Zr2Al2O7 (amorphous), reaction Al-O + H2 → Al-H + H-O of one molecule with one Al-O bond, local environment of one typical 1.73 Å bond: 4 O around the attacked Al, 2 Al and 1 Zr around the leaving O, whose remaining bonds make 117° and 130° with that bond by r²SCAN+rVV10 (remark: a learned potential made the glass; the attacked bond doesn't fully break) → ZPE correction to ΔE_rxn (relative to the separated gas molecule and glass) 0.25 eV